DFT results

Q: What does DFT (PBEsol) give for the Sr3Pd2Sn3 (010) surface (C2/m) (11.7 Å thick)?
A: The N(E) within ~0.2 eV of EF is 0.649 states/eV per atom.

Task: estimate the DFT (PBEsol) result for the ScTi2Zn6 (10-10) surface (P6/mmm) (6.4 Å thick).
Answer: N(E) within ~0.2 eV of EF 1.165 states/eV per atom

Task: estimate the BLYP result for the BaMg3La2 (110) surface (P4/mmm) (11.3 Å thick).
Answer: N(E) within ~0.2 eV of EF 1.132 states/eV per atom

Task: estimate the r2SCAN meta-GGA result for the (010) surface of WMoGe2Si2 (Amm2) (4.6 Å film) (remark: doubtful).
Answer: N(E) within ~0.2 eV of EF 0.572 states/eV per atom

Q: What does HSE06 hybrid DFT give for a (110) film of HfPd2In (about 10 Å thick, with Al for the outermost In)?
A: The N(E) within ~0.2 eV of EF is 0.439 states/eV per atom.

Q: What does DFT (PBEsol) give for the Nb5WMn4 (101) surface (P4/mmm) (12.0 Å thick)?
A: The N(E) within ~0.2 eV of EF is 0.743 states/eV per atom, the spin polarisation near the Fermi level is -3.46 % and the largest local magnetic moment (spin contribution) is 3.550 Bohr magnetons.

Task: estimate the HSE06 hybrid DFT result for the Sr3Au2Ga4 (010) surface (C2/m) (9.0 Å thick).
Answer: N(E) within ~0.2 eV of EF 0.517 states/eV per atom

Task: estimate the MVS result for the Ba2Mg6Sn3 (10-10) surface (P-62m) (22.7 Å thick).
Answer: N(E) within ~0.2 eV of EF 0.275 states/eV per atom

Task: estimate the HSE06 hybrid DFT result for Ca2AuGa (Amm2).
Answer: N(E) within ~0.2 eV of EF 0.668 states/eV per atom and ⟨vF⟩ 5.283 10⁵ m/s

Task: estimate the HSE06 hybrid DFT result for the BaCo2Ga5 (100) surface (Immm) (4.0 Å thick).
Answer: N(E) within ~0.2 eV of EF 0.453 states/eV per atom

Task: estimate the HSE06 hybrid DFT result for the cobalt arsenide sulfide (010) surface (Pmn2_1) (9.1 Å thick).
Answer: N(E) within ~0.2 eV of EF 0.168 states/eV per atom

Q: What does DFT (PBEsol) give for a (110)-cut slab of Ba3Zn2Ge4 (≈8-Å-thick layer, indices in the ordered crystal's lattice basis)?
A: The N(E) within ~0.2 eV of EF is 0.586 states/eV per atom.

Task: estimate the mBEEF result for the PtAl3 (100) surface (Pnma) (6.8 Å thick).
Answer: N(E) within ~0.2 eV of EF 0.175 states/eV per atom

Task: estimate the BLYP result for Cu2GeSSe2 (Imm2).
Answer: N(E) within ~0.2 eV of EF 0.182 states/eV per atom

Q: What does DFT (PBEsol) give for a (10-10)-cut slab of Ca6PdBi2 (film thickness ~7 Å, plane indexed on the ordered lattice, Mg replacing the outermost Ca atoms)?
A: The N(E) within ~0.2 eV of EF is 0.570 states/eV per atom.

Q: What does r2SCAN+rVV10 give for the columbium (10-10) surface (P6_3/mmc) (14.1 Å thick)?
A: The N(E) within ~0.2 eV of EF is 0.984 states/eV per atom.

Q: What does r2SCAN meta-GGA give for the pyrite-type lithium superoxide (001) surface (4.8 Å thick)?
A: The N(E) within ~0.2 eV of EF is 0.878 states/eV per atom.

Task: estimate the HSE06 hybrid DFT result for the NbNiSi (100) surface (P4/nmm) (7.1 Å thick).
Answer: N(E) within ~0.2 eV of EF 0.617 states/eV per atom

Task: estimate the v2-sregTM result for the AuAsTe (001) surface (C2/m) (11.8 Å thick) (remark: doubtful).
Answer: N(E) within ~0.2 eV of EF 0.334 states/eV per atom

Task: estimate the HSE12s+SOC result for La2Sc (R32).
Answer: N(E) within ~0.2 eV of EF 1.265 states/eV per atom

Task: estimate the N12 result for Li3OsO4 (C2/m) (remark: not the ground state).
Answer: N(E) within ~0.2 eV of EF 0.364 states/eV per atom, spin polarisation near the Fermi level 63.17 % and largest local magnetic moment (spin contribution) 1.399 Bohr magnetons

Task: estimate the DFT-LDA result for ZrTa2C3 (I4/mmm).
Answer: N(E) within ~0.2 eV of EF 0.307 states/eV per atom

Q: What does HSE06 hybrid DFT give for a (101)-cut slab of W2Mo (film thickness ~12 Å, {310}-oriented with respect to the parent cubic axes, V in place of the outermost W)?
A: The N(E) within ~0.2 eV of EF is 0.508 states/eV per atom.

Q: What does HSE06 hybrid DFT give for the VW3CN3 (11-20) surface (P3m1) (4.3 Å thick)?
A: The N(E) within ~0.2 eV of EF is 0.516 states/eV per atom.

Task: estimate the BEEF-vdW result for VSnSSe3 (Pm).
Answer: N(E) within ~0.2 eV of EF 0.452 states/eV per atom, spin polarisation near the Fermi level 59.88 % and largest local magnetic moment (spin contribution) 1.032 Bohr magnetons

Task: estimate the HISS result for the ZrTi2VN4 (11-20) surface (R-3m) (4.5 Å thick).
Answer: N(E) within ~0.2 eV of EF 0.294 states/eV per atom

Q: What does DFT (PBEsol) give for LaAuCu2 (R3m)?
A: The N(E) within ~0.2 eV of EF is 0.624 states/eV per atom, the ⟨vF⟩ is 4.423 10⁵ m/s, the G_VRH is 30.16 GPa, the modulus of elasticity (Hill average) is 81.49 GPa, the stiffness matrix element C11 is 148.2 GPa and the stiffness matrix element C12 is 71.96 GPa.

Task: estimate the MGGAC result for the Ta4Mn (110) surface (I4/m) (10.2 Å thick).
Answer: N(E) within ~0.2 eV of EF 0.724 states/eV per atom

Task: estimate the LDA (VWN) result for the (0001) surface of MnAu3 (P63/mmc) (11.7 Å film) (remark: not the ground state).
Answer: N(E) within ~0.2 eV of EF 0.485 states/eV per atom and largest local magnetic moment (spin contribution) 4.122 Bohr magnetons

Task: estimate the HSE06 hybrid DFT result for the CoPtCu (100) surface (I4mm) (10.6 Å thick).
Answer: N(E) within ~0.2 eV of EF 0.341 states/eV per atom, spin polarisation near the Fermi level -14.02 % and largest local magnetic moment (spin contribution) 2.352 Bohr magnetons

Task: estimate the r2SCAN meta-GGA result for the Y2Ni2Te (11-20) surface (P-6m2) (8.0 Å thick).
Answer: N(E) within ~0.2 eV of EF 0.722 states/eV per atom

Task: estimate the DFT-LDA result for the UIrSi3 (100) surface (I4mm) (6.2 Å thick).
Answer: N(E) within ~0.2 eV of EF 1.870 states/eV per atom, spin polarisation near the Fermi level 67.14 % and largest local magnetic moment (spin contribution) 1.907 Bohr magnetons